Relaxed structures from a DFT study of these cases:
- solid Cr(C9H12O3)(CO)3 (C9H12O3 has SMILES COc1cc(OC)cc(OC)c1); molecular crystal
- gaseous Cr(C9H12O3)(CO)3 (C9H12O3 has SMILES COc1cc(OC)cc(OC)c1)

They can include metastable forms, forms that only their symmetry keeps from distorting, and reference structures, such as a clean host or a free molecule. Many lattices were held, and may come from another functional.

The crystal (Cr(C9H12O3)(CO)3), relaxed in rev-vdW-DF2 with the lattice free:
{"group": "R3c", "cell": {"a": 12.654, "c": 13.319}, "sites": [["C", "18b", 0.0577, 0.1296, 0.5973], ["C", "18b", 0.0975, 0.34, 0.2762], ["C", "18b", 0.1287, 0.0578, 0.1005], ["C", "18b", 0.1345, 0.0471, 0.8893], ["Cr", "6a", 0, 0, 0.4666], ["H", "18b", 0.0542, 0.3489, 0.2075], ["H", "18b", 0.0618, 0.3635, 0.3428], ["H", "18b", 0.0809, 0.2468, 0.2831], ["H", "18b", 0.1045, 0.5423, 0.2606], ["O", "18b", 0.1873, 0.416, 0.7709], ["O", "18b", 0.1886, 0.443, 0.5078]]}

A free molecule (12 C, 1 Cr, 12 H and 6 O atoms), relaxed in rev-vdW-DF2:
31
pbc="F F F"
H -2.167 1.347 -3.197
H -1.436 2.581 -2.096
H -3.219 2.486 -2.292
H 2.881 -2.593 -1.308
H 3.423 -1.021 -0.595
H 3.803 -1.419 -2.306
H -2.487 -1.936 2.608
H -1.454 -0.603 3.262
H -1.261 -2.281 3.873
H -0.079 0.626 -2.534
H -2.377 -0.233 1.056
H 1.524 -2.065 0.481
O 1.226 0.829 3.337
O 3.051 1.981 -0.302
O -0.764 3.495 0.724
C 0.915 0.808 2.205
C 2.02 1.508 -0.002
C -0.293 2.425 0.623
O -2.442 1.012 -1.143
O 1.875 -0.884 -1.998
O -0.467 -1.983 2.035
C -2.291 1.906 -2.256
C 3.063 -1.524 -1.506
C -1.49 -1.67 2.994
C -0.215 0.099 -1.593
C -1.488 -0.414 0.457
C 0.729 -1.433 0.094
C -1.375 0.246 -0.799
C 0.822 -0.769 -1.15
C -0.447 -1.271 0.879
Cr 0.419 0.752 0.448
